DFT-r2SCAN run on Fe6CoRh5 (112) surface (No. 71) finished: work function = 4.36 eV
DFT-r2SCAN run on V2Fe4BeSi (P4/mmm), (112) surface, no spin finished: work function = 4.79 eV
DFT-r2SCAN run on NiTi6N7 (010) surface (No. 12) finished: work function = 3.21 eV
DFT-r2SCAN run on Fe6CoRh2 (103) surface (No. 139) finished: work function = 4.08 eV
DFT-r2SCAN run on Ba4Ru3O12 (R-3m), (0001) surface finished: work function = 4.06 eV
DFT-r2SCAN run on Co2NiZnGa2 (P-3m1), (0001) surface finished: work function = 4.66 eV
DFT-r2SCAN run on Zr3O (11-22) surface (No. 182) finished: work function = 3.24 eV
DFT-r2SCAN run on Hf3PtC2 (Cmcm), (021) surface finished: work function = 3.76 eV
DFT-PBEsol run on Ca6CoPd8Si3 (20-1) surface (No. 12), spin polarization neglected finished: work function = 2.73 eV
DFT-r2SCAN run on U2Ir3Zn (11-22) surface (No. 194) finished: work function = 3.71 eV
DFT-r2SCAN run on Ti4MnIn2Ga (010) surface (No. 47) finished: work function = 4.14 eV
DFT-r2SCAN run on Zr2Re3Zn (P63/mmc), (0001) surface finished: work function = 3.57 eV
DFT-r2SCAN run on AgGaAl2 (R-3m), (10-17) surface finished: work function = 4.33 eV
DFT-r2SCAN run on FeGa (100) surface (No. 123) finished: work function = 4.05 eV
DFT-r2SCAN run on AgNiO3 (130) surface (No. 65) finished: work function = 4.93 eV
DFT-r2SCAN run on Co3NiAlSi3 (P21), (102) surface, no spin finished: work function = 4.84 eV
DFT-r2SCAN run on beta-Nb2C (2-1-12) surface (No. 162) finished: work function = 2.98 eV
DFT-r2SCAN run on Mn2Ni4Al3 (112) surface (No. 139) finished: work function = 4.41 eV
DFT-r2SCAN run on MnFe3 (Fm-3m), (331) surface finished: work function = 4.02 eV
DFT-r2SCAN run on Mn3Si (Pm-3n), (310) surface finished: work function = 4.05 eV
DFT-PBEsol run on TiVGa (11-20) surface (No. 194) finished: work function = 4.72 eV
DFT-r2SCAN run on Mo2Re2H3 (100) surface (No. 55) finished: work function = 4.76 eV
DFT-r2SCAN run on Y6Rh5Cu (021) surface (No. 65) finished: work function = 3.01 eV
DFT-r2SCAN run on PaNiSn (110) surface (No. 216) finished: work function = 3.44 eV